First-principles data

At the r2SCAN+rVV10 level, monoclinic Y₄GeSbSe₂ (space group P2/m) shows a width of the hyperbolic region of 0.00 eV and a ⟨ε_2^inter⟩ (800–2500 nm) of 2.9.

At the DFT-HSE06 level, triclinic AgMg₂Nb₂O₈ (space group P1̄) shows a calculated minimum vertical gap between the valence and conduction bands of 2.11 eV.

According to DFT-r2SCAN, NaAmTiO4 (space group P21/m) has a magnetization of 0.78 T and a spin polarization at E_F of 100 %.

According to DFT-r2SCAN, orthorhombic KVO₂(IO₃)₂·H₂O (space group P2₁2₁2₁) has an electron effective mass of 21.00 m_0.

According to r2SCAN+SOC, triclinic Ca₂Al(OH)₆Br·2H₂O (space group P1̄) has a spin splitting of the valence band of 0.00 meV, a valence-band spin-splitting strength α_v of 0.00 eV Å, a conduction-band spin splitting Δ_c of 0.00 meV and a conduction-band spin-splitting coefficient α of 0.00 eV Å.

At the DFT-r2SCAN level, hexagonal HfIrGe (space group P6̄2m) shows a PDOS(E_F) of hafnium 5d orbitals per eV per atom of Hf of 0.78, a PDOS(E_F) of iridium 5d orbitals per eV per atom of Ir of 0.51, a PDOS(E_F) of germanium 4s orbitals per eV per atom of Ge of 0.034 and a PDOS(E_F) of germanium 4p orbitals per eV per atom of Ge of 0.15.

At the DFT-r2SCAN level, LaIr2Ga2 (space group I4/mmm) shows a first-neighbor distance r(Ir–Ga) of 2.48 angstrom and a first-neighbor distance r(La–Ga) of 3.32 angstrom.

According to DFT-r2SCAN, Mg2ZrIn3 (space group Cmmm) has a per-atom electron population of the occupied Zr(4d) states of 3.4, a zirconium 4d band centre (filled states only, Fermi level at zero) of -1.70 eV, a per-atom electron population of the occupied In(5s) states of 1.2, an indium 5s band centre (filled states only, Fermi level at zero) of -5.93 eV, a per-atom electron population of the occupied In(5p) states of 2.6 and an indium 5p band centre (filled states only, Fermi level at zero) of -3.02 eV.

According to DFT-r2SCAN, tetragonal Sr₂Ni₄Ga₃Sn (space group P4̄m2) has a formation enthalpy of -0.38 eV per atom.

According to DFT-r2SCAN, orthorhombic La₂Ru₃ (space group Cmce) has a ⟨V_Bader⟩(La) of 22.0 Å3 and a ⟨V_Bader⟩(Ru) of 22.0 Å3.

According to r2SCAN+rVV10, Rb2MgZnCl6 (space group R-3m) has a ⟨V_Bader⟩(Rb) of 27.3 Å3, a ⟨V_Bader⟩(Mg) of 5.3 Å3, a ⟨V_Bader⟩(Zn) of 10.1 Å3 and a ⟨V_Bader⟩(Cl) of 29.6 Å3.

At the DFT-r2SCAN level, monoclinic NaCaF₄ (space group C2/m) shows a magnetization M of 0.17 μ_B/atom.